DFT results

| Formula | Space group | Case | Theory | Remark | Highest zone-center phonon [cm⁻¹] |
|---|---|---|---|---|---|
| ordered K0.5Na0.5AlTe2 | I422, #97 | uniaxial strain ∥ [001]: -3% | PBEsol | without LO-TO splitting | 343 |
| B1 LaS | - | - | PET-MAD-S 1.6 (machine-learned potential) | without LO-TO splitting | 236 |